crystal, symmetry, case, method, result
Cs2CrCl4, I4/mmm, +1% biaxial strain in the (001) plane, PBEsol, net magnetic moment μ 0.6 μB/atom
Li2SnMoO6, R3, -, HSE06@PBE, calculated energy band gap 3.8 eV